Crystal, Symmetry, Theory, Average DOS within approximately ±0.2 eV of the Fermi level [states/eV per atom]
Al5Ni2Ti, I4/mmm, r²SCAN+rVV10, 0.295